DFT results

DFT (LDA) predicts that Ca₂HfZrSb₄ (calcium hafnium zirconium antimonide) (space group P2/m) (remark: doubtful: it includes the strain energy of another functional's geometry) has an enthalpy of formation of -0.82 eV per atom.
WC gives VNbN₂ (vanadium niobium nitride) (space group Pmm2) (remark: doubtful: it includes the strain energy of another functional's geometry) an enthalpy of formation of -1.26 eV per atom.
DFT (LDA) predicts that SrIn₂SnO₆ (strontium indium tin oxide) (space group R3) has an enthalpy of formation of -2.19 eV per atom.
BEEF-vdW gives the Ba-Mg-In-Al compound Ba₂MgInAl₆ (space group C222) an enthalpy of formation of -0.23 eV per atom.
DFT-PBEsol predicts that Sr4IrAu (space group P4/mmm) has an enthalpy of formation of -0.31 eV per atom.
revTPSS gives the Mg-Ni-Au compound Mg₂NiAu₃ (space group R3̄m) (remark: doubtful: it includes the strain energy of another functional's geometry) an enthalpy of formation of -0.23 eV per atom.
vdW-DF-cx predicts that Ge₅SnS₅Te (space group P3m1) (remark: doubtful: it includes the strain energy of another functional's geometry) has an enthalpy of formation of -0.26 eV per atom.
r²SCAN+D3(BJ)-ATM gives Cd₃Nb₂O₈ (cadmium niobium oxide) (space group C2/m) (remark: doubtful: it includes the strain energy of another functional's geometry) an enthalpy of formation of -2.15 eV per atom.